First-principles data

Calculations on a surface Ir atom (bonded to H and 9 Ir; 0.1 Å above the adsorbate-free surface's top heavy atom) beside intact adsorbed SiH(NMe2)3 on adsorbate-free Ir(111) (adsorbed at an areal density of 0.98/nm²) with r2SCAN+rVV10 (remark: at best metastable, as a reacted form is lower) yield a bond length Ir-H of 1.69 Å, a shortest bond length Ir-Ir of 2.73 Å and a longest bond length Ir-Ir of 2.74 Å.